Simulation summary

With DFT-r2SCAN, we obtain for CaLaPt2In4 in Amm2 a L* of 77, a CIELAB red-green coordinate a* of 1, a CIELAB b* (+ yellow, − blue) of -3 and a CIELAB chroma C* of 3.
Calculations on Sc6Ru7Ga16 in Fm-3m with DFT-r2SCAN yield a L* of 77, a CIELAB red-green coordinate a* of -2, a CIELAB b* (+ yellow, − blue) of 14 and a CIELAB chroma C* of 14.
With DFT-r2SCAN, we obtain for Sr2Cu4AlSi in P-3m1 a L* of 82, a CIELAB red-green coordinate a* of -3, a CIELAB b* (+ yellow, − blue) of 15 and a CIELAB chroma C* of 16.
Calculations on Ca2IrPd3As4 in P-4m2 with DFT-r2SCAN yield a L* of 76, a CIELAB red-green coordinate a* of 6, a CIELAB b* (+ yellow, − blue) of 20 and a CIELAB chroma C* of 20.
Calculations on Ba2Ga3Al4Si in P-4m2 with DFT-r2SCAN yield a L* of 82, a CIELAB red-green coordinate a* of -1, a CIELAB b* (+ yellow, − blue) of -2 and a CIELAB chroma C* of 2.
With DFT-r2SCAN, we obtain for YZrAs in I4/mmm a L* of 73, a CIELAB red-green coordinate a* of 2, a CIELAB b* (+ yellow, − blue) of 3 and a CIELAB chroma C* of 3.
Calculations on Ni6Pd2N in Fm-3m with DFT-r2SCAN yield a L* of 83, a CIELAB red-green coordinate a* of 2, a CIELAB b* (+ yellow, − blue) of 2 and a CIELAB chroma C* of 3.
With DFT-r2SCAN, we obtain for Ti6PdGe in Pm-3 a L* of 82, a CIELAB red-green coordinate a* of 2, a CIELAB b* (+ yellow, − blue) of 10 and a CIELAB chroma C* of 10.
With DFT-r2SCAN, we obtain for Mg3NiIn in Pmma a L* of 87, a CIELAB red-green coordinate a* of -1, a CIELAB b* (+ yellow, − blue) of -3 and a CIELAB chroma C* of 3.
Calculations on Ba2Ca3Pt2 in C2/m with DFT-r2SCAN yield a L* of 79, a CIELAB red-green coordinate a* of -4, a CIELAB b* (+ yellow, − blue) of 24 and a CIELAB chroma C* of 24.
Calculations on HfZrCSe in P63mc with DFT-r2SCAN yield a L* of 72, a CIELAB red-green coordinate a* of 4, a CIELAB b* (+ yellow, − blue) of 11 and a CIELAB chroma C* of 11.
With DFT-r2SCAN, we obtain for Y2Ni3Rh in R-3m a L* of 82, a CIELAB red-green coordinate a* of -2, a CIELAB b* (+ yellow, − blue) of 2 and a CIELAB chroma C* of 3.
Calculations on Rh2CuZn in Cm with DFT-r2SCAN yield a L* of 83, a CIELAB red-green coordinate a* of -2, a CIELAB b* (+ yellow, − blue) of 2 and a CIELAB chroma C* of 3.
With DFT-r2SCAN, we obtain for Ni4AuGa3 in P4/mmm a L* of 76, a CIELAB red-green coordinate a* of -1, a CIELAB b* (+ yellow, − blue) of 6 and a CIELAB chroma C* of 6.
Calculations on PtIn5 in P21/m with DFT-r2SCAN yield a L* of 90, a CIELAB red-green coordinate a* of 0.00, a CIELAB b* (+ yellow, − blue) of 1 and a CIELAB chroma C* of 1.
With DFT-r2SCAN, we obtain for CrSn2 in Fddd a L* of 83, a CIELAB red-green coordinate a* of 0.00, a CIELAB b* (+ yellow, − blue) of 0.00 and a CIELAB chroma C* of 0.00.